First-principles data

r2SCAN gives SiO2(amorphous)/HfO2(largely crystalline) with a layer of 50% P–50% V mixed oxide containing 10.9×10¹⁴ cations/cm² (remark: a learned potential made the glass; this method failed its lab check) a thickness gain of 5.619 angstrom and a formation energy per cation from the crystalline oxide of -0.358 eV.

r2SCAN predicts that the amorphous SiO2/largely crystalline HfO2 stack with an P–Y oxide layer, 75% P and 25% Y (remark: a learned potential made the glass) has a thickness gain of 3.579 angstrom.